DFT results

crystal & symmetry & theory & volumetric mass density [g/cm^3] & formation energy with respect to competing phases [meV per atom] & E_coh [eV per atom] & electronic DOS g(EF) [per eV per atom] \\
\hline
Sr8O7 & No. 123 & r2SCAN+rVV10 & 4.83 & 62 & 5.14 & 0.06 \\
YAuGe & P63mc & r2SCAN & 9.48 & -98 & 4.73 & 0.13 \\
NaAg2Te2 & No. 164 & r2SCAN & 5.99 & 44 & 2.66 & 0.67 \\
MoMn7As4 & No. 99 & r2SCAN & 7.14 & 66 & 3.60 & 0.38 \\